First-principles data

e + FeI(CO)2 → CO + FeI(CO)+ + 2e (dissociative ionization, gas phase) by B2GP-PLYP-D3(BJ)//ωB97X-D3(BJ) (remark: not checked against measurements) → thermodynamic threshold energy at 0 K 8.93 eV
gas-phase reaction e + SnH2I → SnHI + H⁺ + 2e by CCSD(T)//ωB97X-D3(BJ) (remark: not checked against measurements) → thermodynamic threshold energy at 0 K 15.20 eV
the gas-phase ion-pair formation e⁻ + BFI2 → BI2⁺ + F⁻ + e⁻ by CCSD(T)//ωB97X-D3(BJ) (remark: not checked against measurements) → thermodynamic threshold energy at 0 K 10.30 eV
the gas-phase dissociative electron attachment e⁻ + InClBr2 → InBr2 + Cl⁻ by PBE0-D3(BJ)//ωB97X-D3(BJ) (remark: not checked against measurements) → thermodynamic threshold energy at 0 K 0.04 eV
gas-phase dissociative electron attachment e⁻ + BCl2(NHtBu) → BCl2⁻ + NHtBu by PBE0-D3(BJ)//ωB97X-D3(BJ) (remark: not checked against measurements) → thermodynamic threshold energy at 0 K 4.24 eV
gas-phase ion-pair dissociation e⁻ + FeF2(CO)4 → FeF(CO)4⁺ + F⁻ + e⁻ by B2GP-PLYP-D3(BJ)//ωB97X-D3(BJ) (remark: not checked against measurements; a ground state's spin is unsure) → thermodynamic threshold energy at 0 K 7.68 eV
electron-impact dissociative attachment of TaHF4 gas forming TaHF3 and F⁻ by CCSD(T)//ωB97X-D3(BJ) (remark: not checked against measurements) → thermodynamic threshold energy at 0 K 2.74 eV
gas-phase dissociative electron attachment e⁻ + Si(OMe)2(OiPr) → Si(OMe)(OiPr)⁻ + OCH3 by PBE0-D3(BJ)//ωB97X-D3(BJ) (remark: not checked against measurements) → thermodynamic threshold energy at 0 K 2.86 eV
the gas-phase dissociative ionization e⁻ + Si(OMe) → Si⁺ + OCH3 + 2 e⁻ by B2GP-PLYP-D3(BJ)//ωB97X-D3(BJ) (remark: not checked against measurements) → thermodynamic threshold energy at 0 K 12.54 eV
gas-phase ion-pair formation e⁻ + VO(OMe) → V(OMe)⁺ + O⁻ + e⁻ by ωB97M-V//ωB97X-D3(BJ) (remark: not checked against measurements; unsure, as CCSD(T) disagrees) → thermodynamic threshold energy at 0 K 11.30 eV
electron-impact dissociative attachment of GeH2Br2 gas forming GeHBr2 and H⁻ by r2SCAN-D4//ωB97X-D3(BJ) (remark: not checked against measurements) → thermodynamic threshold energy at 0 K 2.49 eV
gas-phase ion-pair dissociation e⁻ + BeCl2 → BeCl⁺ + Cl⁻ + e⁻ by B2GP-PLYP-D3(BJ)//ωB97X-D3(BJ) (remark: not checked against measurements) → thermodynamic threshold energy at 0 K 10.64 eV